## orthorhombic ZnHg3Te4 in No. 38
PET-MAD-S 1.6 (machine-learned potential) results
min. optical phonon freq. at Γ (imag. as negative): 18.26 cm⁻¹

## orthorhombic BaCaBeSb2 in No. 36, pressure: 1.5 GPa
PET-MAD-S 1.6+D3(BJ) (machine-learned potential) results
min. optical phonon freq. at Γ (imag. as negative): 57.52 cm⁻¹

## Sc2RuGa in P4/mmm, at 1.5 GPa
PET-OMat-S (machine-learned potential) results
min. optical phonon freq. at Γ (imag. as negative): 132.3 cm⁻¹

## orthorhombic CsRbS2 in No. 44
PBEsol results
min. optical phonon freq. at Γ (imag. as negative): 57.47 cm⁻¹
ε_∞ (isotropic average): 3.096
n_avg (long-wavelength limit, mean over directions): 1.759

## NiPtSb2 in P-3m1
SevenNet-0 (machine-learned potential) results
min. optical phonon freq. at Γ (imag. as negative): -32.72 cm⁻¹

## trigonal InGa3P3Sb in No. 156
PBEsol results
min. optical phonon freq. at Γ (imag. as negative): 42.34 cm⁻¹

## tetragonal CsCl2 in No. 139
r²SCAN results
min. optical phonon freq. at Γ (imag. as negative): 21.40 cm⁻¹
ε_∞ (isotropic average): 2.966
n_avg (long-wavelength limit, mean over directions): 1.722
birefringence (n_e − n_o): 0.633

## trigonal SrRu2O6 in No. 162, -4.5% biaxial strain parallel to (0001), zero out-of-plane strain
PET-MAD-S 1.6+D3(BJ) (machine-learned potential) results
min. optical phonon freq. at Γ (imag. as negative): 25.06 cm⁻¹

## TiMoCN in R-3m
PET-OMAD-S (machine-learned potential) results
min. optical phonon freq. at Γ (imag. as negative): 90.73 cm⁻¹

## tetragonal KLiAgVTe4 in No. 82, using the KNaLiVTe4 cell parameters
PBEsol results
min. optical phonon freq. at Γ (imag. as negative): 30.75 cm⁻¹

## orthorhombic Si3C in No. 44, using the Ge3C cell parameters
r²SCAN results
min. optical phonon freq. at Γ (imag. as negative): 115.8 cm⁻¹

## monoclinic ZrSe3 (zirconium triselenide) in No. 11, -1% [010] uniaxial strain
rVV10 results
min. optical phonon freq. at Γ (imag. as negative): 42.46 cm⁻¹

## cubic CoPtGe in No. 216
r²SCAN results
min. optical phonon freq. at Γ (imag. as negative): 202.4 cm⁻¹

## tetragonal FeCuN in No. 129
PBEsol results
min. optical phonon freq. at Γ (imag. as negative): 59.87 cm⁻¹

## InTe in C2/m, on the lattice of InSe
r2SCAN+D3(BJ) results
min. optical phonon freq. at Γ (imag. as negative): 20.48 cm⁻¹

## cubic TaIrSi in No. 216, -1.5% [111] uniaxial strain
PET-MAD-S 1.6 (machine-learned potential) results
min. optical phonon freq. at Γ (imag. as negative): 203.4 cm⁻¹

## monoclinic CdY4Se7 in No. 8
r²SCAN results
min. optical phonon freq. at Γ (imag. as negative): 43.40 cm⁻¹
ε_∞ (isotropic average): 7.620
n_avg (long-wavelength limit, mean over directions): 2.760

## monoclinic HgZn4SeTe4 in No. 8, ε_biax = -0.75% in the (001) plane
PET-OMAD-S (machine-learned potential) results
min. optical phonon freq. at Γ (imag. as negative): 22.60 cm⁻¹

## tetragonal InAl4Sb5 in No. 82
PBEsol results
min. optical phonon freq. at Γ (imag. as negative): 62.87 cm⁻¹

## hexagonal TiHf4AlC2 in No. 187
PBEsol results
min. optical phonon freq. at Γ (imag. as negative): 48.95 cm⁻¹

## hexagonal ZrAl2 (zirconium dialuminide) in No. 191, -4.5% axial strain along [1-100] at fixed cross-section
PBEsol results
min. optical phonon freq. at Γ (imag. as negative): 139.9 cm⁻¹

## orthorhombic perovskite potassium niobium oxide, ε_biax = +1.6% in the (010) plane
r2SCAN+D3(BJ)-ATM results
min. optical phonon freq. at Γ (imag. as negative): -180.2 cm⁻¹
ε_∞ (isotropic average): 4.907
n_avg (long-wavelength limit, mean over directions): 2.215
measured: unstrained KNbO3 (Amm2): electronic permittivity 4.69, refractive index 2.33 (at 633 nm)

## Co2NiGe2 in R3m, -1.6% uniaxial strain along [11-20]
PBEsol results
min. optical phonon freq. at Γ (imag. as negative): 130.0 cm⁻¹

## Ba3Hf2ZrO9 in Cmmm
PBEsol results
min. optical phonon freq. at Γ (imag. as negative): 75.18 cm⁻¹
ε_∞ (isotropic average): 4.821
n_avg (long-wavelength limit, mean over directions): 2.196